Simulation summary

Crystal  Space group  System  Theory  Result
Sc2Mn2Ga2C  C2/m  at 5 GPa  DFT (LDA)  average DOS within approximately ±0.2 eV of the Fermi level 0.584 states/eV per atom
C3H9ClSi  P2_1/m  (100)-plane biaxial strain: +3%  HSE06+BSE  lowest direct exciton binding energy 1.630 eV; energy of the lowest optically active exciton 5.902 eV; 589 nm refractive index with excitonic contributions included 1.674